DFT results

formula & system & method & remark & bulk-to-free-surface segregation energy of a substitutional solute, bulk RuAl to RuAl fracture surface (negative ⇒ segregation favoured) [eV] \\
\hline
Ru-site W at the commensurate RuAl(110)/TiN(111) heterointerface, N-terminated on the TiN side & solute coverage 1 atom per 1.64 nm², 13:21 coincidence cell, 11.3° rotation, TiN strained 1.7% and -1.2% & r²SCAN & not checked against measurements; an idealized interface, with no sites tried inside the TiN; the host has moments that may be an artifact & -1.00 \\